Crystal & Symmetry & System & Functional & Remark & Result \\
\hline
barium titanium nickel phosphide BaTiNiP2 & I-4m2 & - & HSEsol & - & theoretical max. energy gap near EF 0.300 eV; theoretical energy gap between occupied and unoccupied states 0.300 eV \\
Ti2Ir2Co2ZnIn & P-4m2 & Sn_In, on 1 of 4 sublattice sites & r²SCAN & - & substitutional energy -0.36 eV \\
Al7P5As2 & R3m & V_Al^0 (site 5 of 7), 56-atom supercell & HSE & doubtful: the moment doesn't fit the electron count, so bands are partly filled on this k-mesh & theoretical max. energy gap near EF 1.000 eV; theoretical energy gap between occupied and unoccupied states 0.000 eV; total spin moment per cell 1.5 μ_B; largest on-site spin moment 0.406 μ_B \\
Ta-Au-Al compound TaAuAl & P4/nmm & (001) surface, d_slab = 8.7 Å & HSE & - & theoretical E_gap 0.00 eV \\
HfTi3C2As2 & P3m1 & (11-20) surface, 6.4 Å film & HSE & - & theoretical E_gap 0.00 eV \\
rubidium manganese bromide Rb3Mn2Br7 & I4/mmm & (100) surface, d_slab = 7.9 Å & HISS & not the ground state; doubtful: it includes the strain energy of another functional's geometry & surface energy σ 0.15 J/m² \\
SnGeSb4Te8 & - & sheet & GGA-PBEsol & - & EA 4.23 eV \\
MgPSe3 & - & two-dimensional crystal & SCAN+rVV10 & - & ionization potential 6.28 eV \\
V-Rh compound VRh5 & Cmmm & (010) surface, d_slab = 16.9 Å & v2-sregTM & - & WF 4.76 eV \\
β-CaB2H8 & P4_2/m & Y_Ca, on 1 of 4 sublattice sites & DFT-LDA & doubtful: it includes the strain energy of another functional's geometry & substitutional energy 1.37 eV \\
Au-Ag-In compound Au3Ag2In4 & P3m1 & In_Au^0 (next to 4 Ag and 4 In), 36-atom supercell & r²SCAN & - & electronic DOS in a window of about ±0.4 eV centered on the Fermi energy 0.328 states/eV per atom \\
Ti-Ru-Al compound Ti5Ru8Al3 & P2/m & Ru_Al^0 (site 1 of 2), 32-atom host supercell, chemical potentials taken from the elemental phases & r²SCAN & - & ΔEf 2.51 eV \\
La2MnNiO6 & P21/c & (010) surface, 5.4 Å film & HSE & - & EA 4.11 eV \\
tetragonal Pt3Al & P4/mbm & Lu_Pt (site 2 of 3), on 1 of 24 sublattice sites & GGA-PBEsol & - & electronic DOS in a window of about ±0.4 eV centered on the Fermi energy 0.440 states/eV per atom \\
Ti-Nb-Zn compound TiNbZn4 & F-43m & B_i^0, 24-atom host supercell, chemical potentials taken from the elemental phases & HSE & doubtful: it includes the strain energy of another functional's geometry & ΔEf 1.08 eV \\
Sc-Au-Ga compound Sc2AuGa3 & P3m1 & (11-20) surface, d_slab = 6.5 Å & r2SCAN+SOC & - & WF 4.31 eV \\
RbLaW2O8 & C2/m & Cl substituting for O (site 4 of 5), 1 in 16 & DD-RSH-CAM & doubtful: differences from other cells or methods may come from unequal k-meshes, smearings or other settings & largest on-site spin moment 0.424 μ_B \\
Li2HgHF6 & C2/m & (100) surface, d_slab = 8.4 Å & PET-MAD-S 1.6 (machine-learned potential) & - & surface energy σ 0.26 J/m² \\
strontium yttrium gold selenide SrYAuSe3 & P2_1/m & (010) surface, d_slab = 6.1 Å & optB88-vdW & - & ionization potential 4.69 eV \\
Fe-Pd-Cu compound FePd3Cu & Cmcm & - & GGA-PBEsol & - & net magnetization 0.80 Bohr magnetons per atom \\
strontium palladium copper arsenide Sr2PdCuAs2 & P-6m2 & Ca_Sr, on 1 of 8 sublattice sites & HISS & doubtful & electronic DOS in a window of about ±0.4 eV centered on the Fermi energy 0.181 states/eV per atom \\
Y3Ir7B2 & C2/m & neutral Y vacancy (20-fold site), 36-atom cell, from the pure elements & r2SCAN+SOC & doubtful: it includes the strain energy of another functional's geometry & ΔEf 4.48 eV \\
Ba-Zn-Ga compound Ba3Zn3Ga & P-1 & K_Ba (7-fold site), on 1 of 12 sublattice sites & r²SCAN & - & substitutional energy 0.60 eV \\
Y2Co4Si3P & P4mm & H_i^0, 40-atom supercell & GGA-PBEsol & - & maximum displacement of a host atom from its unrelaxed position 0.059 Å \\